Computed values

GaRh7 [Fm-3m, #225] | r2SCAN+rVV10 | formation energy -0.18 eV/atom
O8SiZr3 [I-42m, #121] | GGA-PBEsol | min. optical phonon freq. at Γ (imag. as negative) 130.9 cm^-1